First-principles data

1. gaseous GaFBr2, name: dibromofluorogallium: G0W0@ωB97X-D3(BJ)//ωB97X-D3(BJ) EB of occupied level 1 (numbered from the HOMO, degenerate levels grouped) 11.5 eV
2. the gas-phase protolysis MoO2F2 + CH3CH(CH3)OH → MoO2(CH3CH(CH3)O)F + HF: transition-state theory with Eckart tunneling on PW6B95-D3(BJ)//ωB97X-D3(BJ) (remark: the same calculation in ωB97M-V missed its lab check on rates) common logarithm of the high-pressure limiting rate coefficient in cm³ molecule⁻¹ s⁻¹ at 100 °C -16.1, common logarithm of the high-pressure limiting rate coefficient in cm³ molecule⁻¹ s⁻¹ at 200 °C -16.0, common logarithm of the high-pressure limiting rate coefficient in cm³ molecule⁻¹ s⁻¹ at 300 °C -15.9, common logarithm of the high-pressure limiting rate coefficient in cm³ molecule⁻¹ s⁻¹ at 400 °C -15.8